At the r2SCAN+rVV10 level, Fm-3m MgS(100) on Cmce Bi2TeO6(010) shows a work of interfacial separation of 1.53 J/m2, a shortest film–substrate distance of 2.00 Å and a potential step due to the interface dipole of -1.61 eV.
At the r2SCAN+rVV10 level, a calcium fluoride (110)/gallium(III) selenide (010) junction shows a work of interfacial separation of 0.793 J/m2, a shortest film–substrate distance of 1.89 Å and a potential step due to the interface dipole of -1.92 eV.
At the r2SCAN+rVV10 level, a sodium iodide (100)/zinc telluride (110) junction shows a work of interfacial separation of 0.156 J/m2, a shortest film–substrate distance of 3.03 Å and a potential step due to the interface dipole of -0.520 eV.
According to r2SCAN+rVV10, alumina (01−12) (corundum type) covered by chromium (110) (remark: this method failed a lab check: a work of adhesion's change between two substrates) has a work of separation (WoS) of 1.85 J/m2, a W_adh (upper limit 2 × metal surface energy) of 1.85 J/m2 and a Young–Dupré contact angle of 114 degrees. In experiments on Cr on Al2O3, the work of adhesion is 2.02 J/m² (single crystal, (0001) face, liquid metal).